## α-Al2O3 (R-3c), interstitial nickel, charge +2, spin 1, about S6 symmetry, nucleus: Ni with 6 O at 1.97 Å and 2 Al at 2.24 Å, part of the defect and with the most spin
HSE results
remark: transition-metal guests' couplings missed their lab check; much of the isotropic part may be the PAW potential's error; the orbital term is left out, and may be large
isotropic ⁶¹Ni hyperfine coupling a: 74.7 MHz